First-principles data

Q: What does DFT (PBE) give for the (10-10) surface of TaMoN2 (space group P-3m1) (5.0 Å film) (remark: doubtful)?
A: The electronic DOS in a window of about ±0.2 eV centered on the Fermi energy is 0.337 states/eV per atom.

Task: estimate the DFT (PBEsol) result for the (101) surface of AlCu (space group P4/mmm) (10.7 Å film).
Answer: electronic DOS in a window of about ±0.2 eV centered on the Fermi energy 0.239 states/eV per atom